Q: What does r2SCAN with spin–orbit coupling give for n-type conduction in La<sub>3</sub>Y<sub>13</sub>O<sub>24</sub> (C2)?
A: The S at carrier concentration 1e+18 cm⁻³ and T = 600 K is -526 μV/K, the S at carrier concentration 1e+19 cm⁻³ and T = 600 K is -329 μV/K, the S at carrier concentration 1e+20 cm⁻³ and T = 600 K is -148 μV/K and the S at carrier concentration 1e+21 cm⁻³ and T = 600 K is -9 μV/K.

Q: What does DFT-PBEsol give for TlCrTe<sub>2</sub> (P-3m1)?
A: The ρ<sub>a</sub>(300 K) is 120 uOhm cm and the resistivity parallel to c at room temperature is 320 uOhm cm.

Q: What does r2SCAN with spin–orbit coupling give for Li<sub>3</sub>YBi<sub>2</sub> (P-3m1) (remark: The undoped crystal's own electrons and holes change the coefficient by 10 μV/K or more up to 10²⁰ per cm³ at 300 K, up to 10²⁰ at 600 K and up to 10²⁰ at 900 K, and the second set's often at heavier doping and lower temperature too. Those values, of which some even have their sign reversed, hang on the overlap, and on giving electrons and holes the same relaxation time. r2SCAN can close a real gap. HSE06 gives these bands no gap)?
A: The intrinsic conductivity per unit relaxation time (σ/τ) at room temperature is 28 ×10¹⁸ per Ω m s, the intrinsic conductivity per unit relaxation time (σ/τ) at T = 600 K is 30 ×10¹⁸ per Ω m s and the intrinsic conductivity per unit relaxation time (σ/τ) at T = 900 K is 35 ×10¹⁸ per Ω m s.

Q: What does r2SCAN+rVV10 and r2SCAN give for MgGa<sub>2</sub>Te<sub>3</sub>Se (P1) (remark: signs depend on the cell's orientation)?
A: The piezoelectric coefficient d<sub>31</sub> is 0.5 pC/N, the piezoelectric coefficient d<sub>32</sub> is -0.2 pC/N, the piezoelectric coefficient d<sub>33</sub> is -0.4 pC/N, the piezoelectric coefficient d<sub>34</sub> is 0.9 pC/N, the piezoelectric coefficient d<sub>35</sub> is 0.8 pC/N and the piezoelectric coefficient d<sub>36</sub> is -5.4 pC/N.